compound & case & method & remark & ΔE$_{ads}$ relative to the clean surface (positive = weaker adsorption) [eV] \\
\hline
N$_2$(ads) on Ru(0001) at a preadsorbed hfac coverage of 1.3 nm⁻² & 1.59 nm² cell, hfac: hexafluoroacetylacetonate & rev-vdW-DF2 & this method missed its lab check on clean surfaces; the clean surface's cell may differ in width & -0.05 \\
COOH adsorbed on the Ir(211) surface with 1.6 preadsorbed EtCp ligands per nm² & in-plane cell area 1.82 nm² & rev-vdW-DF2 & this method missed its lab check on clean surfaces; the clean surface's cell may differ in width & 0.01 \\